DFT results

r2SCAN predicts that InPtRhY (space group F-43m) has an average net Bader charge per Y atom of 1.72 e, an average net Bader charge per Rh atom of -0.88 e, an average net Bader charge per Pt atom of -1.36 e and an average net Bader charge per In atom of 0.52 e. r2SCAN gives AlFe4La (space group Cmmm) a density of states at the Fermi level of 0.61 per eV per atom. HSE06 gives Cs2IrNiO6 (space group P-3m1) a computed smallest direct gap of 2.20 eV. r2SCAN+U predicts that AsMnO6Sr (space group P312) has a strontium electric field gradient (V_zz) of -7.58 ×10²¹ V/m², an EFG asymmetry (Sr) of 0.00, a Sr quadrupolar coupling constant C_Q (absolute value) of 55.9 MHz, a highest zero-field quadrupole resonance frequency of the Sr nuclei of 9.32 MHz, a manganese electric field gradient (V_zz) of -1.47 ×10²¹ V/m² and an EFG asymmetry (Mn) of 0.00.